DFT results

* TeO2 (amorphous), reaction Te-O + HF → Te-F + H-O of one molecule with one Te-O bond, post-reaction structure for one scissile bond (1.89 Å, chosen for a low TS), attacked Te center bound to 4 O, leaving-group O to 2 Te at 107° to the scissile bond: r²SCAN+rVV10 (remark: a learned potential made the glass) Bader charge of the attacked Te 2.43 e, Bader charge of the leaving O -1.26 e, Bader charge of the molecule's F -0.74 e, Bader charge of the transferred H 0.66 e